DFT results

the aqueous cleavage of the Si-H bond of Si(SiH3)(NH2)(OH)-H (a cluster model of silicon with nitrogen) by F⁻, 3 further explicit waters, etchant at 1 mol/L, associative path; LC-ωPBE-D3(BJ)/SMD//B3LYP-D4 (remark: this method missed its lab check); largest free energy barrier at 25 °C measured from the reactants or any preceding minimum 74.7 kJ mol⁻¹; log10 k (Eyring, per bond, k in s⁻¹, 25 °C, 1 M etchant) -0.3
O-O dimer formed by self-trapped holes (peroxide, defect charge +2) in a-InGaZnO4 at a reduced mass density of 5.24 g/cm³, in the few-Å vicinity of a VBM O atom, initially threefold coordinated (Ga 1.81 Å, Zn 1.93 Å, Zn 1.95 Å), electron chemical potential at the CBM, w.r.t. the pristine film; DFT-HSE06 (remark: a learned potential made the glass; not checked against measurements, and a related check on crystals missed; one site in one model); formation energy in charge state +2 4.02 eV